First-principles data

* bond scission of adsorbed CH4 that gives CH3* and H* on molybdenum (111): RPBE//rev-vdW-DF2 energy of the transition state relative to the gas-phase reactant 0.89 eV